Computed values

| Crystal | Space group | Case | Theory | Remark | Energy relative to the unstrained structure [meV/atom] |
|---|---|---|---|---|---|
| CoFeMn₂C₄ | I-4, no. 82 | uniaxial strain ∥ [001]: -3.6%, transverse dimensions constant | DFT-PBEsol | doubtful | 13.76 |